DFT (PBEsol) predicts that Be$_{2}$PN$_{3}$ in Cmc2$_{1}$, #36 ([001] axis strained uniaxially by +1.5%) has a lowest Γ-point phonon frequency excluding acoustic modes (imaginary reported as negative) of 313.5 cm^-1, a mean clamped-ion dielectric constant of 4.698 and a long-wavelength index of refraction (isotropic average) of 2.167. r2SCAN+D3(BJ) gives GaCl in C2/m, #12 (remark: without LO-TO splitting) a maximum zone-center phonon frequency (no LO-TO splitting) of 321 cm^-1. DFT (PBEsol) predicts that K3LuBrCl5 in P1 (on the lattice of Rb3LuBrCl5) has an ε(0) of 7.0. SCAN predicts that RbAu$_{3}$Se$_{2}$ in P$\bar{3}$m1, #164 has a formation energy per atom of -0.52 eV atom⁻¹. LAK predicts that GaAlB$_{2}$N$_{4}$ in Pm, #6 (ε$_{biax}$ = +1.5% in the (010) plane) has a computed E$_{g}$ of 4.49 eV. WC predicts that SrMg$_{2}$Y in Fm$\bar{3}$m, #225 has a DOS near E$_{F}$ (about ±0.2 eV) of 1.063 states/eV per atom and a mean Fermi velocity ⟨v$_{F}$⟩ of 3.111 10⁵ m/s. AM05 predicts that NiCu$_{2}$In$_{4}$ in R$\bar{3}$m, #166 (ε$_{biax}$ = +2% in the (0001) plane) has an atomic volume of 19.4 Å3/atom. DFT (PBEsol) predicts that Cd$_{3}$Mg$_{2}$SeTe$_{4}$ in I$\bar{4}$m2, #119 (at 2 GPa) (remark: doubtful) has a mean clamped-ion dielectric constant of 7.282 and a long-wavelength index of refraction (isotropic average) of 2.699.